Calculated properties

rock-salt strontium selenide (No. 225), vacant strontium site, Δμ at the growth limit of lowest defect ΔHf | r2SCAN+rVV10 with HSE06 band edges | defect formation energy at the valence band maximum (q = +2) 2.24 eV | defect formation energy at the valence band maximum (q = -1) 3.28 eV | defect formation energy at the valence band maximum (q = -2) 4.27 eV
tetragonal zinc tetraphosphide (No. 92), nitrogen dopant on a phosphorus site, 8b lattice site, (x, y, z) = (0.01, 0.9, 0.13), growth limit where this defect forms most easily | r2SCAN with HSE06 band edges (remark: further charges may be stable) | defect formation energy at the valence band maximum (q = 0) 1.31 eV | defect formation energy at the valence band maximum (q = -2) 4.41 eV